Computed values

monoclinic indium gallium zinc oxide in P2/m, H at an interstitial site next to a vacant In site, Ga and Zn ordered in rows, charge -2, on the In site with 6 O at 2.15 to 2.21 Å, atom: O with 1 H at 0.98 Å, 1 Zn at 2.03 Å and 2 In at 2.23 Å, 1.0 Å from the defect | r²SCAN | QTAIM atomic charge of O in the ground state -1.30 e | Bader charge difference Δq of O (defective minus pristine crystal) -0.02 e
monoclinic zirconium oxide in P2_1/c, substitutional Sb on the Zr site, charge +1 | r²SCAN | O Bader charge averaged over 5 atoms located 2.0 Å from the center of the defect -1.30 e | atoms-in-molecules (AIM) charge of one oxygen atom 2.1 Å from the defect's center -1.34 e | atoms-in-molecules (AIM) charge of one oxygen atom 2.6 Å from the defect's center -1.32 e | atoms-in-molecules (AIM) charge of one zirconium atom 3.3 Å from the defect's center 2.66 e | atoms-in-molecules (AIM) charge of one zirconium atom 3.4 Å from the defect's center 2.67 e | Zr Bader charge averaged over 2 atoms located 3.5 Å from the center of the defect 2.66 e
OH-terminated GaN(0001) with H2O replacing OH on one in four of the top Ga atoms, surface O atom (bonded to H and Ga, and to Hf of the adsorbate; donating an H bond to O; level with the adsorbate-free surface's top heavy atom; one of 3 alike) beside the adsorbed product of the step O-H* + HfCl4 → O-HfCl3* + HCl, coverage 0.95 per nm² | r²SCAN on r²SCAN+rVV10 geometries (remark: the slab has an unscreened polarization field; the surface is metastable, as it has a lower form; the product may have lower forms) | atoms-in-molecules (AIM) charge on O in the ground state -1.33 e | net Bader charge of the core-ionized oxygen atom, core-hole charge included -1.01 e | initial-state ΔBE(O 1s) range across like atoms (max − min) 0.41 eV
TiN(001)/monoclinic ZrO2(010)/TiN(001) capacitor, O atom (bonded to 3 Zr at 2.13 to 2.35 Å and 1 Ti at 2.15 Å; 2.2 Å into the monoclinic ZrO2(010) from the electrode's outer plane) in a stack | r²SCAN (remark: one small model of the interface; the stack has a lower, rebuilt form; the stack's own moments are left out) | oxygen net charge from Bader partitioning of the ground-state density -1.37 e | number of electrons gained by the core-ionized atom in bands within ~1 eV of E_F -0.01
TiN(111) with a complete O monolayer at the would-be N positions and 1/3 ML of H bound to O, surface O atom (bonded to 3 Ti, and to Al of the adsorbate; 0.1 Å above the adsorbate-free surface's top heavy atom) beside intact adsorbed AlCl3, coverage 1.08 per nm² | r²SCAN on r²SCAN+rVV10 geometries (remark: an idealized termination) | atoms-in-molecules (AIM) charge on O in the ground state -1.47 e | net Bader charge of the core-ionized oxygen atom, core-hole charge included -0.91 e
fluorinated hexagonal La2O3(0001), with 15.0 F per nm², surface O atom (bonded to 3 La; 2.8 Å below the surface's top heavy atom; one of 2 alike) | r²SCAN on r²SCAN+rVV10 geometries (remark: one of several forms of this termination; the surface is metastable, as it has a lower form; a little less sure, as it converged slowly) | net Bader charge of the core-ionized oxygen atom, core-hole charge included -0.84 e
bixbyite indium sesquioxide in Ia-3, vacant In site next to substitutional Ga on the In site, charge -3, on the In site with 6 O at 2.18 Å and the In site with 6 O at 2.13 to 2.23 Å, atom: O with 1 Ga at 1.87 Å and 2 In at 2.12 to 2.15 Å, 1.9 Å from the defect | r²SCAN | QTAIM atomic charge of O in the ground state -1.27 e | Bader charge difference Δq of O (defective minus pristine crystal) 0.02 e
hydroxylated (-111) face of monoclinic-phase HfO2 bearing 2.3 terminal and 2.3 bridging OH groups per square nanometer, surface O atom (bonded to 2 Hf, and to C of the adsorbate; 0.7 Å below the adsorbate-free surface's top heavy atom) beside intact adsorbed Mo(CO)6, coverage 0.76 per nm² | r²SCAN on r²SCAN+rVV10 geometries (remark: a bond of the surface opens) | atoms-in-molecules (AIM) charge on O in the ground state -1.30 e | net Bader charge of the core-ionized oxygen atom, core-hole charge included -0.78 e
bare Si(100), with buckled dimers (p(2×2)), O atom (bonded to C and Ti; one of 2 alike) of intact adsorbed Ti(OMe)4, coverage 0.85 per nm² | r²SCAN on r²SCAN+rVV10 geometries (remark: less sure, as electrons probably drifted into a level that the hole pulls down) | net Bader charge of the core-ionized oxygen atom, core-hole charge included -0.69 e | adsorbate's uptake of Bader electrons in response to core ionisation (overstates the charge transfer) 0.42
OH-terminated amorphous SiO2 (4.1 OH nm⁻²), surface O atom (bonded to H and Si, and to Ga of the adsorbate; donating an H bond to O; 0.1 Å below the adsorbate-free surface's top heavy atom) beside intact adsorbed GaCl3, coverage 0.69 per nm² | r²SCAN on r²SCAN+rVV10 geometries (remark: one small patch, and a learned potential made the glass; the surface is metastable, as it has a lower form) | atoms-in-molecules (AIM) charge on O in the ground state -1.49 e | net Bader charge of the core-ionized oxygen atom, core-hole charge included -0.88 e
adsorbate-free cubic-phase TaN(100) with structural distortion, O atom (bonded to Ta of the surface) of reacted N2O (split into N2 (on Ta) and O (on Ta)), coverage 0.65 per nm² | r²SCAN on r²SCAN+rVV10 geometries (remark: the thin slab distorts; the surface is metastable, as it has a lower form; other products may be lower) | atoms-in-molecules (AIM) charge on O in the ground state -0.95 e | net Bader charge of the core-ionized oxygen atom, core-hole charge included -0.62 e | adsorbate's uptake of Bader electrons in response to core ionisation (overstates the charge transfer) 0.72
zinc(II) oxide, substitutional Ag on the Zn site, charge -1 | r²SCAN | O Bader charge averaged over 4 atoms located 2.3 Å from the center of the defect -1.24 e | Zn Bader charge averaged over 4 atoms located 3.2 Å from the center of the defect 1.27 e | Zn Bader charge averaged over 8 atoms located 3.3 Å from the center of the defect 1.27 e
monoclinic HfO2(010) between TiN(001) electrodes, O atom (bonded to 3 Hf at 2.04 to 2.15 Å; 3.1 Å from the defect's centre; 4.4 Å into the monoclinic HfO2(010) from the electrode's outer plane) at an O vacancy (4.3 Å into the monoclinic HfO2(010) from the electrode's outer plane) in a stack | r²SCAN (remark: one small model of the interface; the stack has a lower, rebuilt form; includes a wider rearrangement of the stack) | oxygen net charge from Bader partitioning of the ground-state density -1.38 e
alpha-Al2O3 in R-3c, vacancy of O next to interstitial H, charge -3, atom: O with 3 Al at 1.75 to 1.84 Å, 2.9 Å from the defect | r²SCAN (remark: leaves out electrons in basins with no nucleus) | QTAIM atomic charge of O in the ground state -1.67 e | Bader charge difference Δq of O (defective minus pristine crystal) 0.00 e
monoclinic hafnium zirconate in Pc, substitutional N on the O site next to substitutional Mg on the Hf site, polar orthorhombic phase, Hf and Zr in alternate (001) planes, charge +3, on the O site with 2 Hf at 2.04 to 2.13 Å and 1 Zr at 2.17 Å | r²SCAN | atoms-in-molecules (AIM) charge of one oxygen atom 3.1 Å from the defect's center -1.30 e | O Bader charge averaged over 4 atoms located 3.2 Å from the center of the defect -1.35 e | atoms-in-molecules (AIM) charge of one oxygen atom 3.4 Å from the defect's center -1.32 e | atoms-in-molecules (AIM) charge of one oxygen atom 3.5 Å from the defect's center -1.33 e | atoms-in-molecules (AIM) charge of one zirconium atom 3.8 Å from the defect's center 2.65 e | atoms-in-molecules (AIM) charge of one oxygen atom 4.0 Å from the defect's center -1.35 e
clean C54 TiSi2(001) surface, O atom (bonded to H and C, and to Ti of the surface) of intact adsorbed EtCOOH, coverage 0.64 per nm² | r²SCAN on r²SCAN+rVV10 geometries (remark: the thin slab distorts; the surface is metastable, as it has a lower form; a bond of the surface opens) | atoms-in-molecules (AIM) charge on O in the ground state -1.18 e | net Bader charge of the core-ionized oxygen atom, core-hole charge included -0.84 e | adsorbate's uptake of Bader electrons in response to core ionisation (overstates the charge transfer) 0.46
clean RuAl(110), O atom (in Cl3OW; bonded to W, and to Al of the surface) of reacted WOCl4 (split into Cl3OW (on Al and Ru) and Cl (on Al and Ru)), coverage 1.00 per nm² | r²SCAN on r²SCAN+rVV10 geometries (remark: other products may be lower) | atoms-in-molecules (AIM) charge on O in the ground state -1.09 e | net Bader charge of the core-ionized oxygen atom, core-hole charge included -0.74 e | adsorbate's uptake of Bader electrons in response to core ionisation (overstates the charge transfer) 0.84
Mo(110), with half a layer of O in threefold hollows (2×1), O atom (bonded to C; O-C 1.15 Å; one of 3 alike) of intact adsorbed W(CO)6, coverage 0.89 per nm² | r²SCAN on r²SCAN+rVV10 geometries (remark: at best metastable, as a reacted form is lower; a charge-transfer final state, so the main line may lie higher) | net Bader charge of the core-ionized oxygen atom, core-hole charge included -0.72 e | adsorbate's uptake of Bader electrons in response to core ionisation (overstates the charge transfer) 0.80
alpha-quartz germanium oxide, vacant Ge site, charge 0, atom: O with 2 Ge at 1.72 to 1.73 Å, 2.5 Å from the defect | r²SCAN | QTAIM atomic charge of O in the ground state -1.28 e | Bader charge difference Δq of O (defective minus pristine crystal) -0.02 e
hexagonal ruthenium metal in P6_3/mmc, O at an interstitial site, 96-site supercell | r²SCAN | Bader charge on O -0.96 e | closest O-Ru contact 1.88 angstrom | CN(O) 4 | defect relaxation volume 11.0 Å^3 | lowest eigenvalue of the elastic dipole tensor 19.2 eV | second-highest elastic dipole eigenvalue 19.2 eV
monoclinic gallia, interstitial O, charge 0, on the O site with 3 Ga at 1.84 to 1.94 Å | r²SCAN | atoms-in-molecules (AIM) charge of one oxygen atom 3.2 Å from the defect's center -1.30 e
amorphous HfO2 and amorphous SiO2 between TiN(001) electrodes with 1.7 more O per nm², added O atom (bonded to 6 Ti at 2.14 to 2.23 Å; 4.2 Å into the electrode from the electrode's outer plane against the amorphous HfO2) at O on N's site (4.2 Å into the electrode from the electrode's outer plane against the amorphous HfO2) in a stack | r²SCAN (remark: one small model of the interface) | oxygen net charge from Bader partitioning of the ground-state density -1.47 e
clean GaAs(110), O atom (in O2; bonded to O, and to As of the surface) of reacted O3 (split into O2 (on As and Ga) and O (on Ga)), coverage 0.74 per nm² | r²SCAN on r²SCAN+rVV10 geometries (remark: other products may be lower; less sure, as electrons probably drifted into a level that the hole pulls down) | net Bader charge of the core-ionized oxygen atom, core-hole charge included -0.36 e | adsorbate's uptake of Bader electrons in response to core ionisation (overstates the charge transfer) 0.77
monoclinic HfO2(010) between Pt(111) electrodes, O atom (bonded to 2 Hf at 2.00 to 2.06 Å and 1 Pt at 2.07 Å; 2.0 Å into the monoclinic HfO2(010) from the electrode's outer plane) in a stack | r²SCAN (remark: one small model of the interface) | oxygen net charge from Bader partitioning of the ground-state density -1.20 e | number of electrons gained by the core-ionized atom in bands within ~1 eV of E_F 0.00